First-principles data

hybrid DFT (HSE06) gives Ac4Cu2Ag2O4SeS3 in Fmm2 a mixing enthalpy with respect to I4mm Ac4Cu4O4SeS3 and I4mm Ac4Ag4O4SeS3 of 18.48 meV/atom.